{"formula": "Ta2N", "sg": "P-31m", "case": "interstitial ruthenium atom", "xc": "DFT-r2SCAN", "remark": "not checked against measurements; a lower, disordered structure isn't counted", "solution energy (against bulk Ru) [eV]": 6.72}